monoclinic HfO2 [P21/c], Sr–S complex (Sr_{Hf}–S_{O}), charge -1, spin 1/2, on the O site with 3 Hf at a mean 2.08 Å, about C1 symmetry, nucleus: Hf with 6 O at 2.02 to 2.21 Å and 1 S at 2.49 Å, 2.49 Å from the atom with the most spin; PBEsol on HSE06 geometries (remark: this charge is never the stable one); Voronoi spin population of the atom 0.004 electrons